Simulation summary

## amorphous Al2O3 with 7.2 OH groups/nm², surface Al atom (bonded to 5 O, and to N of the adsorbate; 1.8 Å below the adsorbate-free surface's top heavy atom) beside intact adsorbed NMe3, coverage 0.90 per nm²
HSE06 ΔSCF on r2SCAN+rVV10 geometries results
remark: one small patch, and a learned potential made the glass; the surface is metastable, as it has a lower form; its calibration, in a metal, may not carry over
Al 2p3/2 core-level binding energy (CLBE, from the surface's pre-adsorption vacuum level, aligned to one measured peak): 79.76 eV

## hydroxylated α-cristobalite SiO2(101) (single silanols, 4.9 OH/nm²), Al atom (in C9H23Al2O2; bonded to 2 O and C, and to O of the surface) of the adsorbed product of the step O-SiMe3* + [AlMe2(OiPr)]2 → O-Al2Me3(OiPr)2* + SiMe4 (earlier: SiMe3(NMe2) binds at O-H and loses NMe2 as HNMe2), coverage 0.61 per nm²
HSE06 ΔSCF on r2SCAN+rVV10 geometries results
remark: its lab check passed, but had no case like this; its calibration, in a metal, may not carry over; the product may have lower forms
Al 2p3/2 core-level binding energy (CLBE, from the surface's pre-adsorption vacuum level, aligned to one measured peak): 79.47 eV

## bare NiAl(110), surface Al atom (bonded to 6 Ni and 2 Al, and to F and C of the adsorbate; 0.5 Å above the adsorbate-free surface's top heavy atom) beside reacted CF (split into C (on Al and Ni) and F (on Al)), coverage 1.08 per nm²
r2SCAN ΔSCF on r2SCAN+rVV10 geometries results
remark: its lab check passed, but had no case like this; its calibration, in a metal, may not carry over; other products may be lower
Al 2p3/2 core-level binding energy relative to E_F (calibrated against one experimental peak): 72.84 eV

## clean RuAl(110) surface, surface Al atom (bonded to 6 Ru and 3 Al, and to O of the adsorbate; 0.1 Å above the adsorbate-free surface's top heavy atom) beside intact adsorbed SO2, coverage 1.00 per nm²
PBEsol ΔSCF on r2SCAN+rVV10 geometries results
remark: its lab check passed, but had no case like this; its calibration, in a metal, may not carry over
Al 2p3/2 core-level binding energy relative to E_F (calibrated against one experimental peak): 72.32 eV

## bare AlN(10-10), surface Al atom (bonded to 4 N, and to Mg of the adsorbate; 0.9 Å below the adsorbate-free surface's top heavy atom) beside intact adsorbed MgCp2, coverage 1.08 per nm²
HSE06 ΔSCF on r2SCAN+rVV10 geometries results
remark: its lab check passed, but had no case like this; partly dissociated, with a bond stretched by over 18%; its calibration, in a metal, may not carry over
Al 2p3/2 core-level binding energy (CLBE, from the surface's pre-adsorption vacuum level, aligned to one measured peak): 77.31 eV

## clean amorphous InGaZnO4, Al atom (in CH3AlCl; bonded to C and Cl, and to 2 O of the surface) of reacted AlMe2Cl (split into CH3AlCl (on O) and CH3 (on O)), coverage 0.86 per nm²
r2SCAN ΔSCF on r2SCAN+rVV10 geometries results
remark: its lab check passed, but had no case like this; one small patch, and a learned potential made the glass; its calibration, in a metal, may not carry over; other products may be lower
Al 2p3/2 core-level binding energy (CLBE, from the surface's pre-adsorption vacuum level, aligned to one measured peak): 79.76 eV

## (111) surface of TiN with a full oxygen overlayer where the next nitrogen layer would lie and hydrogen on every third oxygen atom, Al atom (bonded to 3 Cl, and to O of the surface) of intact adsorbed AlCl3, coverage 1.08 per nm²
RPBE ΔSCF on r2SCAN+rVV10 geometries results
remark: its lab check passed, but had no case like this; an idealized termination; its calibration, in a metal, may not carry over
Al 2p3/2 core-level binding energy relative to E_F (calibrated against one experimental peak): 75.17 eV

## bare Al(111) slab, surface Al atom (bonded to 9 Al, and to C of the adsorbate; 0.1 Å above the adsorbate-free surface's top heavy atom) beside intact adsorbed CO, coverage 0.91 per nm²
RPBE ΔSCF on r2SCAN+rVV10 geometries results
remark: its lab check passed, but had no case like this
Al 2p3/2 core-level binding energy relative to E_F (calibrated against one experimental peak): 72.90 eV
Al 2p3/2 binding energy shift relative to the substrate peak: 0.26 eV